Task: estimate the PBEsol result for YSc$_2$InN$_4$ (space group #12) (remark: doubtful).
Answer: average high-frequency dielectric constant 9.769 and static refractive index n(0) averaged over directions 3.126

Q: What does r²SCAN+SOC give for Zr$_4$PtSi (space group #124)?
A: The DOS near E$_F$ (about ±0.4 eV) is 0.900 states/eV per atom.

Q: What does MS0 give for K$_2$HF (space group #166)?
A: The calculated max. energy gap near E$_F$ is 4.369 eV and the calculated electronic gap between occupied and empty levels is 4.369 eV.

Task: estimate the HSE06+D3(BJ) result for N$_{O}$ (site 2 of 2) in CaSn$_2$O$_3$ (space group #62) (dopant: N, 4.17%).
Answer: calculated max. energy gap near E$_F$ 0.943 eV, calculated electronic gap between occupied and empty levels 0.818 eV, net magnetic moment of the simulation cell (spin only) 1 Bohr magnetons and largest local spin magnetic moment μ$_{spin}$ 0.523 Bohr magnetons

Task: estimate the MS2 result for Ge$_3$Si$_2$C (space group #8).
Answer: DOS near E$_F$ (about ±0.4 eV) 0.065 states/eV per atom

Q: What does r²SCAN+D4 give for a two-dimensional crystal of ordered AgBr$_{0.5}$Cl$_{1.5}$ (space group #6) (thickness 1 layer)?
A: The DOS near E$_F$ (about ±0.2 eV) is 1.093 states/eV per atom.

Q: What does HSE06 give for I$_{Se}$ in In$_3$Se (space group #166) (substitution level 1/7)?
A: The DOS near E$_F$ (about ±0.4 eV) is 0.343 states/eV per atom.

Task: estimate the r2SCAN result for a (100) slab of Ti$_2$MoAl$_3$ (ca. 8 Å thick, in the ordered crystal's own setting, outermost Al sites occupied by Ga).
Answer: work function Φ 4.06 eV

Q: What does r2SCAN give for Al substituting for Ga in GaPSe3Te (space group P1) (1 in 6)?
A: The unit-cell parameter a is 5.931 Å, the b is 6.109 Å, the unit-cell parameter c is 6.285 Å, the doped-site bond distance d$_{avg}$, averaged over the 4 nearest neighbours is 2.467 Å and the per-atom volume change ΔV/V$_0$ is 0.064 %.

Q: What does HSE06 give for Cs$_2$PtF$_4$BrCl (space group #107)?
A: The mass density is 4.806 g/cc, the average nearest-neighbor distance is 2.351 Å, the unit-cell parameter a is 7.219 Å, the unit-cell parameter c is 8.647 Å, the mean Cl NN distance is 2.313 Å and the mean Br NN distance is 2.443 Å.

Task: estimate the r2SCAN result for Si$_{Ga}$ in Pt$_2$Ga$_2$Al (space group #164) (substitution level 1/18).
Answer: unit-cell parameter a 4.249 Å, unit-cell parameter c 5.160 Å, doped-site bond distance d$_{avg}$, averaged over the 11 nearest neighbours 2.784 Å and per-atom volume change ΔV/V$_0$ -0.180 %

Q: What does MACE-MPA-0 (machine-learned potential) give for neutral Sn$_{Ge}$ in SnGe$_2$N$_4$ (space group #122) (28-atom supercell, referenced to the pure elements)?
A: The ΔE$_f$ is 0.85 eV.

Q: What does r2SCAN give for IrW3O8 (space group Immm)?
A: The DOS near E$_F$ (about ±0.4 eV) is 0.467 states/eV per atom.

Q: What does PET-OMAD-S (machine-learned potential) give for Pb$_3$SnS$_3$Se (space group #160) (remark: without LO-TO splitting)?
A: The highest phonon wavenumber at q = 0 (without LO–TO splitting) is 217 cm^-1.

Task: estimate the mBEEF result for a neutral Ir vacancy in Y2IrNi (space group Fm-3m) (32-atom cell).
Answer: DOS near E$_F$ (about ±0.4 eV) 0.553 states/eV per atom

Q: What does PBEsol give for MgZr3 (space group R-3m)?
A: The C13 is 44.47 GPa, the C33 is 146.6 GPa, the C44 is 27.46 GPa, the polycrystalline Poisson's ratio ν (Hill average) is 0.332, the longitudinal sound speed in the polycrystalline material is 4.600 km s⁻¹ and the S-wave velocity of the polycrystalline material is 2.308 km s⁻¹.